Task: estimate the DD-PBE0 on HSE06 geometries result for a Si_i center in beta-Si3N4 [P6_3/m, #176] (charge -3, spin 1/2, about C3h symmetry, nucleus: N with 3 Si at 1.73 to 1.82 Å, 2.73 Å from the atom with the most spin, mean of 3 alike).
Answer: isotropic ¹⁴N hfcc -0.29 MHz, dipolar hyperfine coupling T of ¹⁴N (A∥ = A_iso + 2T) 0.26 MHz, e²Qq/h (¹⁴N) -2.45 MHz and Voronoi spin population of the atom 0.006 electrons

Task: estimate the PBEsol on HSE06 geometries result for interstitial N in wurtzite GaN [P63mc] (charge 0, spin 1/2, about Cs symmetry, nucleus: N with 1 N at 1.34 Å and 2 Ga at 1.89 Å, part of the defect, 1.34 Å from the atom with the most spin).
Answer: isotropic ¹⁴N hfcc 2.46 MHz, dipolar hyperfine coupling T of ¹⁴N (A∥ = A_iso + 2T) 11.5 MHz, e²Qq/h (¹⁴N) -4.93 MHz and Voronoi spin population of the atom 0.203 electrons